Formula  Symmetry  System  Functional  Result
palmierite (K₂PbS₂O₈)  -  electrons in the conduction band  HSE06 with spin–orbit coupling  Seebeck coefficient at 300 K (doping 1e+18 per cm³) -708 μV/K; Seebeck coefficient at 300 K (doping 1e+19 per cm³) -510 μV/K; Seebeck coefficient at 300 K (doping 1e+20 per cm³) -316 μV/K; Seebeck coefficient at 300 K (doping 1e+21 per cm³) -142 μV/K
MgCa₂Sb₂  Cmc2₁  electrons in the conduction band  HSE06 with spin–orbit coupling  Seebeck coefficient at 900 K (doping 1e+18 per cm³) -503 μV/K; Seebeck coefficient at 900 K (doping 1e+19 per cm³) -330 μV/K; Seebeck coefficient at 900 K (doping 1e+20 per cm³) -151 μV/K
TlSmTe2  R-3m  -  r2SCAN and r2SCAN+rVV10  electronic permittivity 9.12; ionic permittivity 11.4; refractive index 3.02; birefringence 0.039; reflectance below the gap 0.252; electronic polarisability 24.4 Å³ per formula unit
LiClO₄·H₂O  C2/c  -  r2SCAN  mean phonon frequency (Li) 302 cm-1; mean phonon frequency (H) 1702 cm-1; mean phonon frequency (Cl) 657 cm-1; mean phonon frequency (O) 470 cm-1